Computed values

GaNbO4 (space group C2/m), +4.5% biaxial strain in the (010) plane, other dimensions held; HSE06; computed smallest direct gap 5.462 eV; energy relative to the unstrained cell 55.78 meV/atom; mean in-plane stress, positive in tension 13.69 GPa
PtMo3Hf2 (space group R-3m); r2SCAN; density of states within about 0.2 eV of the Fermi level 0.859 states/eV per atom
Ba3PdAs4 (space group Immm); SCAN (remark: doubtful: it includes the strain energy of another functional's geometry); formation energy -1.06 eV per atom
Zn2SrCs2Se4 (space group C2/m); r2SCAN; lattice constant a 16.50 Å; lattice constant b 4.278 Å; lattice constant c 8.524 Å; density 4.694 g/cm³; mean distance to the nearest neighbour 2.774 Å; β of the conventional cell 109.8 °
VCr2 (space group Fd-3m); r²SCAN+rVV10; volume 12.2 Å³ per atom
Al5Cu (space group P-62m); MACE-MPA-0 (machine-learned potential); formation energy 0.01 eV per atom
Al2ScSi2 (space group P-3m1); HSE06; density of states within about 0.2 eV of the Fermi level 0.297 states/eV per atom
InTe (space group R3m); rVV10; lowest optical phonon at the zone centre (negative if imaginary) 31.77 cm⁻¹
MoSi2-type PdZr2; optB86b-vdW; density of states within about 0.2 eV of the Fermi level 0.699 states/eV per atom; mean Fermi velocity 4.127 10⁵ m/s
Ga2PSb (space group R3m), under biaxial strain of +1.2% in the (0001) plane; PBEsol (remark: without LO-TO splitting); highest zone-center phonon 348 cm⁻¹
Pb3SrS4 (space group Pm-3m); LDA; bulk modulus 64 GPa
Ru10SiGe (space group C2/m); PET-OMat-S (machine-learned potential); elastic Debye temperature 392.7 K